We ran optB86b-vdW on HfZrSeS<sub>5</sub> in Pm and found that its net magnetic moment μ is 0.0 μ_B/atom.
When La<sub>2</sub>SiO<sub>4</sub>Se in Pbcm is calculated with DFT-r2SCAN, the net magnetic moment μ is 0.0 μ_B/atom.
When SrSm<sub>2</sub>S<sub>2</sub>F<sub>4</sub> in I4/mmm is calculated with r²SCAN+rVV10 (remark: 4f moments left out), the net magnetic moment μ is 0.0 μ_B/atom.
We ran r²SCAN+rVV10 on NaCdSbS<sub>3</sub> in C2/c and found that its net magnetic moment μ is 0.0 μ_B/atom.
When Ho2Ru3Ga9 in Cmcm is calculated with DFT-r2SCAN (remark: 4f moments left out), the net magnetic moment μ is 0.0 μ_B/atom.
We ran r²SCAN+rVV10 on Na<sub>2</sub>Zn<sub>2</sub>Se<sub>3</sub> in C2/c and found that its net magnetic moment μ is 0.0 μ_B/atom.
We ran DFT-r2SCAN on YRhIn2 in Cmcm and found that its net magnetic moment μ is 0.0 μ_B/atom.
When BaSr<sub>8</sub>Hg<sub>7</sub>S<sub>16</sub> in P-1 is calculated with HSEsol, the net magnetic moment μ is 0.0 μ_B/atom.
We ran r²SCAN+U on YMnW<sub>2</sub>O<sub>8</sub> in P2 (remark: the magnetic order is undecided) and found that its net magnetic moment μ is 0.3 μ_B/atom.
We ran DFT-r2SCAN on Ag16Mg7Ga8GeF56 in C2/m and found that its net magnetic moment μ is 0.0 μ_B/atom.
When AlB2-type GdB<sub>2</sub> is calculated with DFT-r2SCAN, the net magnetic moment μ is 2.5 μ_B/atom.
We ran DFT-HSE06 on Pb<sub>7</sub>Ti<sub>8</sub>SiO<sub>32</sub> in Fmm2 and found that its net magnetic moment μ is 0.0 μ_B/atom.
When Ra<sub>4</sub>ZrRu<sub>3</sub>O<sub>12</sub> in R-3m is calculated with DFT-r2SCAN, the net magnetic moment μ is 0.0 μ_B/atom.
We ran DFT-r2SCAN on Ni3InN in Pm-3m and found that its net magnetic moment μ is 0.0 μ_B/atom.
We ran DFT-r2SCAN on PrHI<sub>2</sub> in R3m (remark: 4f moments left out) and found that its net magnetic moment μ is 0.0 μ_B/atom.
We ran r²SCAN+rVV10 on K<sub>2</sub>SnSe<sub>3</sub> in Cmce and found that its net magnetic moment μ is 0.0 μ_B/atom.
When Ca<sub>2</sub>ZnAs<sub>2</sub> in Cmc2<sub>1</sub> is calculated with DFT-r2SCAN, the net magnetic moment μ is 0.0 μ_B/atom.
When AlGeTe in R-3m is calculated with r²SCAN+D4, the net magnetic moment μ is 0.0 μ_B/atom.
We ran DFT-r2SCAN on TiMoRe2 in Fm-3m and found that its net magnetic moment μ is 0.0 μ_B/atom.
When Ti<sub>2</sub>Cu in I4/mmm is calculated with r²SCAN+rVV10, the net magnetic moment μ is 0.0 μ_B/atom.
When Sc5Co in C2/m is calculated with DFT-r2SCAN, the net magnetic moment μ is 0.0 μ_B/atom.
We ran DFT-r2SCAN on Sc<sub>4</sub>AgCd<sub>3</sub> in P4/mmm and found that its net magnetic moment μ is 0.0 μ_B/atom.
When KPt2Te3 in R-3m is calculated with r²SCAN+rVV10, the net magnetic moment μ is 0.0 μ_B/atom.
When Cs4SrBr6 in R-3c is calculated with r²SCAN+rVV10, the net magnetic moment μ is 0.0 μ_B/atom.
When Ba<sub>16</sub>Mn<sub>7</sub>GeO<sub>32</sub> in C2/m is calculated with r²SCAN+U (remark: the magnetic order is undecided), the net magnetic moment μ is 0.1 μ_B/atom.
When LiCu2PS4 in Pmn21 is calculated with DFT-r2SCAN, the net magnetic moment μ is 0.0 μ_B/atom.
We ran r²SCAN+rVV10 on Ca<sub>3</sub>MoO<sub>6</sub> in R3 and found that its net magnetic moment μ is 0.0 μ_B/atom.
We ran r²SCAN+rVV10 on SrGdCuSe<sub>3</sub> in Pnma and found that its net magnetic moment μ is 0.0 μ_B/atom.
We ran r²SCAN+rVV10 on VOBr in Pmmn and found that its net magnetic moment μ is 0.0 μ_B/atom.
We ran r²SCAN+rVV10 on Ni<sub>2</sub>MnAl in Fm-3m and found that its net magnetic moment μ is 1.2 μ_B/atom.
We ran optB88-vdW on 1T-TiSe2 in P-3m1 and found that its net magnetic moment μ is 0.0 μ_B/atom.
We ran DFT-r2SCAN on SrMg2Ag in Cmcm and found that its net magnetic moment μ is 0.0 μ_B/atom.